DFT results

HSE06 run on MnTl₂Cs₂Cl₆ [No. 12] finished: calculated bandgap = 4.16 eV
HSE06 run on C₁₂H₁₂Cl₂CuN₄O₁₀ [No. 2] finished: calculated bandgap = 4.19 eV
HSE06 run on PdK₂BrCl₃ [No. 38] finished: calculated bandgap = 2.73 eV
r2SCAN run on Zn₉Rh₂Ca [No. 141] finished: calculated bandgap = 0.00 eV